[r²SCAN ΔSCF on r²SCAN+rVV10 geometries] clean Si0.5Ge0.5(100)-p(2×2) with buckled dimers, C atom (bonded to O and 2 C, and to Ge of the surface) of intact adsorbed hexafluoroacetylacetone (enol), at a coverage of 0.82/nm² (remark: its lab check passed, but had no case like this; one random arrangement of the alloy): C 1s binding energy (referenced to the vacuum level of the adsorbate-free surface, calibrated to one measured line) = 291.25 eV